Computed values

| Formula | Symmetry | Theory | Result | measured |
|---|---|---|---|---|
| Co5FeNi6 | Immm, #71 | GGA-PBEsol | net magnetization 1.24 μB/atom | - |
| CsCl-type SrTe | Pm-3m | rMGGAC | strong optical absorption onset E_onset at 10 μm⁻¹ 2.562 eV; reflectivity at 589 nm 22.70 %; n at 589 nm 2.820; k (589 nm) 0.006; n at 193 nm 1.620; k (193 nm) 1.937 | SrTe (Fm-3m): refractive index 2.408 (at 589 nm) |